Simulation summary

compound	space group	system	theory	remark	result
CoIrLaO6	#149	neutral Ir_{i}, 27-atom cell	r²SCAN	doubtful: the average over energy may be far from the value at the Fermi level itself, and can even change the other way	mean density of states in a window of roughly ±0.4 eV centred on E_F 0.241 states/eV per atom
Mo2TaTi (110) surface	#99	4.4 Å film	r²SCAN	-	mean density of states in a window of roughly ±0.2 eV centred on E_F 1.480 states/eV per atom